HSE06 gives C on P's site in CdAsP (space group I212121) a (+/-) defect level above the top of the valence band of 0.45 eV and a (+/-) defect level below the bottom of the conduction band of 0.70 eV.
r²SCAN with HSE06 band edges gives In-site Mg (Mg_In) in monoclinic AgInW2O8 (silver indium tungsten oxide) (space group P2/c, No. 13) (at the chemical potential limit most favorable to the defect) (remark: further charges may be stable) a defect formation energy with EF halfway between the VBM and CBM of 0.32 eV.
r²SCAN gives tetragonal Ga3AuY (space group I4mm, No. 107) a Vzz at the Au nucleus of -10.7 ×10²¹ V/m², an Au-site field-gradient asymmetry parameter of 0.00, a magnitude of the Au quadrupole coupling constant of 142 MHz and a frequency of the uppermost Au NQR line of 71.0 MHz.
r²SCAN with spin–orbit coupling gives rhombohedral ReC2O2I2 (space group R-3, No. 148) a magneto-crystalline anisotropy energy density K_MCA of 0.065 MJ/m³ and a magneto-crystalline anisotropy energy E_MCA of 0.20 meV per magnetic atom.
HSE06 gives Nb on Hf's site next to interstitial O in monoclinic HfO2 (space group P21/c) (remark: Nb_Hf–O_i(+1) is lower with its parts further apart) a pairing energy for Nb_Hf[+] + O_i[0] → (Nb_Hf–O_i)[+] (> 0 is attractive) of -0.14 eV.
r²SCAN gives orthorhombic GaScSr2S5 (space group Cmc2_1, No. 36) an rms atomic displacement of strontium per Cartesian direction at 0 K of 0.045 angstrom, an rms atomic displacement of scandium per Cartesian direction at 0 K of 0.047 angstrom, an rms atomic displacement of gallium per Cartesian direction at 0 K of 0.044 angstrom and an rms atomic displacement of sulfur per Cartesian direction at 0 K of 0.052 angstrom.
r²SCAN+rVV10 gives rhombohedral NpPr3Cs3S8 (space group R-3m, No. 166) a magnitude of the Np spin magnetic moment with spin-orbit coupling, excluding 4f moments of 2.78 Bohr magnetons.
HSE06 with spin–orbit coupling gives electrons in the conduction band of post-perovskite PtCaO3 a S (300 K, doping 1e+18 cm⁻³) of -677 uV/K, a S (300 K, doping 1e+19 cm⁻³) of -479 uV/K, a S (300 K, doping 1e+20 cm⁻³) of -284 uV/K and a S (300 K, doping 1e+21 cm⁻³) of -115 uV/K.
r²SCAN predicts that tetragonal CuIrMg4 (space group I422, No. 97) has a lowest plasmon energy of 10.07 eV.
r²SCAN+U+rVV10 predicts that CaFeCl6 (space group C2/c) has an electron effective mass at 18° from c* of 2.7 m_e and an electron effective mass in a direction tilted 18 degrees from the a axis of 25 m_e.
r²SCAN gives Ti2PtC (space group R-3m) a Vzz at the Pt nucleus of 0.45 ×10²¹ V/m² and a Pt-site field-gradient asymmetry parameter of 0.00.
r²SCAN gives orthorhombic Al5As3S3 (space group Pmm2, No. 25) (remark: signs depend on the cell's orientation) a linear electro-optic coefficient r51 of -1.22 pm/V, a linear electro-optic coefficient r23 of 1.17 pm/V, a linear electro-optic coefficient r42 of 1.04 pm/V, a linear electro-optic coefficient r13 of -0.96 pm/V and a linear electro-optic coefficient r33 of -0.35 pm/V.